Q: What does r2SCAN meta-GGA give for Ca6HfS8 [Fm-3m]?
A: The atomic volume is 24.1 Å³/atom.

Q: What does r2SCAN+rVV10 give for Tl2TbDyS4 [P2/m]?
A: The atomic volume is 25.8 Å³/atom.

Task: estimate the r2SCAN meta-GGA result for tetragonal ZrTi<sub>2</sub>Co [P4/mmm].
Answer: atomic volume 16.6 Å³/atom

Task: estimate the r2SCAN+U result for InPu2Br6 [P-31m].
Answer: atomic volume 39.1 Å³/atom

Q: What does r2SCAN meta-GGA give for cubic ZrPdAuGa [F-43m]?
A: The atomic volume is 17.3 Å³/atom.

Task: estimate the r2SCAN meta-GGA result for PrPt4In [F-43m].
Answer: atomic volume 18.8 Å³/atom

Q: What does r2SCAN meta-GGA give for SrCa2Au [Pnma]?
A: The atomic volume is 35.2 Å³/atom.

Q: What does r2SCAN meta-GGA give for orthorhombic Sr<sub>2</sub>CuAl [Amm2]?
A: The atomic volume is 31.0 Å³/atom.

Task: estimate the r2SCAN meta-GGA result for tetragonal PuZrH<sub>4</sub> [P4/mmm].
Answer: atomic volume 10.7 Å³/atom

Q: What does r2SCAN meta-GGA give for monoclinic Ba<sub>2</sub>ZnO<sub>3</sub> [C2/c]?
A: The atomic volume is 18.4 Å³/atom.

Task: estimate the r2SCAN meta-GGA result for Ti7TaN8 [Fm-3m].
Answer: atomic volume 9.6 Å³/atom

Q: What does r2SCAN meta-GGA give for cubic PuRu<sub>2</sub>Sn [Fm-3m]?
A: The atomic volume is 17.9 Å³/atom.